Simulation summary

[DFT-r2SCAN] delta-tungsten mononitride, neutral nitrogen vacancy (VN), N-rich limit: unrelaxed defect formation energy = -0.17 eV, total moment difference (final − initial) = 0.0 μ_B
[r²SCAN with HSE06 band edges] indium tellurate (P321), fluorine incorporated on the oxygen sublattice (FO), 6g position, fractional coordinates 0.13, 0.59, 0.27, growth environment where the defect forms most readily (remark: further charges may be stable): formation energy for E_F in the middle of the band gap = -0.54 eV